Computed values

When a Ga atom (bonded to 4 O; 3.55 Å from the defect) at an O vacancy (charge +2; the missing O was bonded to 1 In and 2 Ga; nearest metals Ga at 1.9 Å, Ga at 2.3 Å, In at 2.5 Å, In at 3.0 Å and Ga at 3.2 Å) in amorphous multicomponent oxide with In, Ga and Zn cations in a mole ratio of 2:3:1 is calculated with LAK on r2SCAN geometries (remark: such values missed their lab check; a learned potential made the glass), the C_Q(⁷¹Ga) is -19.0 MHz.

When gaseous BCpMe2⁻ (doublet, anion of: (cyclopentadienyl)dimethylborane) is calculated with ωB97X-D3(BJ), the shortest distance from the central boron atom to a ligand carbon atom is 1.611 angstrom, the maximum B–C distance (central atom to ligand) is 3.116 angstrom, the bond angle ∠(C–B–C) is 116 deg, the lowest value of ∠C–B–Cp is 100 deg and the maximum C–B–Cp angle is 145 deg.

We ran rev-vdW-DF2 on the band of the bend of OH bonded to Hf and Si (one mode per cell) at the reacting site before the step O-H* + O-HfBr3* → (O)2HfBr2* + HBr (earlier: HfBr4 binds at O-H and loses Br as HBr) on amorphous SiO₂ surface with 4.1 OH groups per nm² (computational cell 1.5 nm² in area) (remark: such values missed their lab check in r2SCAN+rVV10; one small patch, and a learned potential made the glass) and found that its harmonic frequency is 1182 cm-1.

We ran RPBE//rev-vdW-DF2 on Cl* on Al-terminated D023-ZrAl₃(110) (slab area 1.47 × 10⁻¹⁴ cm² per cell) (remark: not checked against measurements) and found that its average formation energy per adsorbate at a coverage of 0.7 nm⁻², relative to gas-phase Cl₂ is -2.43 eV, its average formation energy per adsorbate at a coverage of 2.7 nm⁻², relative to gas-phase Cl₂ is -2.33 eV, its average formation energy per adsorbate at a coverage of 4.1 nm⁻², relative to gas-phase Cl₂ is -2.21 eV, its average formation energy per adsorbate at a coverage of 5.4 nm⁻², relative to gas-phase Cl₂ is -2.09 eV, its average formation energy per adsorbate at a coverage of 6.8 nm⁻², relative to gas-phase Cl₂ is -2.04 eV and its average formation energy per adsorbate at a coverage of 8.2 nm⁻², relative to gas-phase Cl₂ is -1.93 eV.

When the reaction NiCl* + H* → Ni* + HCl* on Ni/Si-terminated NiSi(010) (axes b < a < c) is calculated with harmonic transition-state theory on RPBE//rev-vdW-DF2 (remark: the surface itself rearranges), the common logarithm of the rate constant of the forward reaction in s⁻¹ per site, at 200 °C and unit coverages is -0.2, the common logarithm of the rate constant of the forward reaction in s⁻¹ per site, at 300 °C and unit coverages is 2.2, the common logarithm of the rate constant of the forward reaction in s⁻¹ per site, at 400 °C and unit coverages is 3.9 and the base-10 logarithm of the per-site reverse rate constant in s⁻¹ at 300 °C and unit coverages is 11.7.

When SiHCl₃(a) → SiHCl₂(a) + Cl(a) on Si-terminated t-MoSi₂(112) predosed to a coverage of 12.1 O atoms/nm² (slab area 1.24 × 10⁻¹⁴ cm² per cell) is calculated with harmonic transition-state theory on r2SCAN+rVV10//rev-vdW-DF2 (remark: the same calculation in rev-vdW-DF2 missed its lab check on clean surfaces' barriers; the surface itself rearranges; the layer has a lower arrangement that the search missed; may include a further rebuilding of the surface; the barrier may be too low, as DFT didn't follow the whole path), the log10 k_fwd (s⁻¹) at 200 °C is -1.8, the log10 k_fwd (s⁻¹) at 300 °C is 0.7, the log10 k_fwd (s⁻¹) at 400 °C is 2.5 and the base-10 logarithm of the per-site reverse rate constant in s⁻¹ at 300 °C and unit coverages is 0.8.

We ran r2SCAN+rVV10 on the reaction Si-H* + In(acac)3 → Si-In(acac)2* + Hacac (ligand exchange on a hydrogen-ended surface) on Si(100)-(2×1) with a monolayer of hydrogen (one H on every dimerized Si) (simulation box cross-sectional area: 1.18 nm2) and found that its ΔZPE of adsorption prior to reaction is 0.00 eV and its change in zero-point energy from isolated reactants to isolated products is 0.08 eV.

When hexafluoroacetylacetone (enol) adsorbed on hydroxylated β-Ga2O3(010), with 5.8 terminal OH and 5.8 bridging OH per nm² (molecularly adsorbed at 0.73 per nm²) is calculated with r2SCAN+rVV10, the sum of the net atomic Bader charges over the adsorbate is -0.24 e and the shift in the local vacuum level above the surface upon adsorption is 0.27 eV.

We ran r2SCAN+rVV10 on the reaction Br* + H* → HBr(g) (recombinative desorption) at facing atoms of two dimer rows (Si-Br and Ge-H) on 2×1-reconstructed Si(001) with all other surface sites terminated by H (simulation box cross-sectional area: 2.36 nm2) (remark: its k-points omit Γ, so the gap may be too wide) and found that its highest occupied level of the slab relative to the vacuum level before the reaction is -5.48 eV, its slab LUMO energy relative to vacuum before the reaction step is -3.51 eV, its highest occupied orbital energy E_HOMO of the reacted slab (vacuum level at zero, any gaseous product desorbed) is -5.13 eV and its slab ε_LUMO referenced to the vacuum level (after the step, any evolved gas removed) is -4.11 eV.

When the Ba_Ta defect in orthorhombic Ta₃N₅ [Cmcm, orthorhombic] (4c site, 6-fold coordinated by nitrogen, average site–N distance 2.08 Å) is calculated with r2SCAN with HSE06 band edges, the trap level E_t − E_v (+/-) is 1.15 eV, the trap depth E_c − E_t (+/-) is 1.12 eV, the trap level E_t − E_v (-/3-) is 1.17 eV and the trap depth E_c − E_t (-/3-) is 1.10 eV.

When the recoil ejection of HfF5 from the surface of reconstructed m-HfO₂(001) (initially bare) with 8.5 per nm² of O→2 F substitutions (Hf at z_top − 1.57 Å (z_top = highest atom), HfF₅ kicked as one unit along the outward normal with its shared ligands, bonded to the surface via 1 Hf-O, 1 Hf-F and 5 F-Hf, A = 1.06 nm², T = 0 K, 9.425 eV recoil, single trajectory) is calculated with r2SCAN molecular dynamics (remark: may be off, as the trajectory didn't conserve energy well), the ΔE_pot at 328.64 fs is 6.98 eV and the ΔE_pot at 367.64 fs is 6.13 eV.

We ran r2SCAN+rVV10 on the band of the Si-N stretch of NH bonded to Hf and Si (one mode per cell) at the reacting site before the step N-Hf(NH2)(NEtMe)2* + NH3 → N-Hf(NH2)2(NEtMe)* + HNEtMe (earlier: Hf(NEtMe)4 binds at N-H and loses NEtMe as HNEtMe, then NH3 replaces the grafted group's NEtMe with NH2, releasing HNEtMe) on β-Si₃N₄(0001) functionalized with NH₂ at 6.0/nm² and NH at 6.0/nm² (computational cell 1.5 nm² in area) (remark: such values missed their lab check in r2SCAN+rVV10) and found that its harmonic frequency is 888 cm-1.